Simulation summary

PBEsol on HSE06 geometries run on beta-Ga2O3 (C2/m), Fe on Ga's site next to Mg on Ga's site, charge +1, spin 3/2, on the Ga site with 6 O at a mean 2.00 Å and the Ga site with 6 O at a mean 2.00 Å, about C1 symmetry, nucleus: Ga with 6 O at 1.92 to 2.12 Å, 3.09 Å from the atom with the most spin (remark: the ground state is unsure) finished: CQ(⁶⁹Ga) = 16.8 MHz, N↑ − N↓ in the atom's Voronoi cell = 0.003 electrons
HSE run on GaN, Sn–vacancy complex (Sn_Ga–V_N), charge +1, spin 1/2, about C1 symmetry, nucleus: Ga with 3 N at 1.92 to 1.94 Å, 3.4 Å from the atom with the most spin finished: CQ(⁶⁹Ga) = 50.4 MHz, ηQ = 0.19, N↑ − N↓ in the atom's Voronoi cell = 0.128 electrons, l = 0 projected spin population in the atom's PAW sphere = 0.022 electrons, net p-electron spin within the atom's projector augmented-wave sphere = 0.041 electrons, integrated d spin density inside the atomic PAW sphere = 0.010 electrons